Crystal  System  Functional  r(Rh–N) for the bond formed in the first product [Å]  Mayer bond index for the Rh-N bond formed in the first product  Hirshfeld stockholder charge on the first product's rhodium atom [e]  new H–C bond length in the second product [Å]  Second-product Mayer bond order for the newly created H–C bond
gas-phase reaction Rh(C5H4CH3)(C6H8) + N2H4 → Rh(NH2NH)(C6H8) + C5H5CH3  MeCpH: 1-methylcyclopentadiene, chd: 1,3-cyclohexadiene  ωB97X-D3(BJ)  1.99  1.22  0.24  1.11  0.92